Computed values

| Formula | Space group | Method | Result |
|---|---|---|---|
| tetragonal Pt₈Al | I4/mmm | DFT (LDA) | N(E) within ~0.2 eV of EF 0.877 states/eV per atom |
| orthorhombic SrPtH₄ | Immm | HISS | electron band mass 0.30 m0 |
| monoclinic C₆H₆Te₆ | P2₁/c | r²SCANh | computed minimum direct energy gap 2.620 eV |
| monoclinic PbCdSn₄S₆ | P2/m | DFT-PBEsol | E_form -0.47 eV per atom |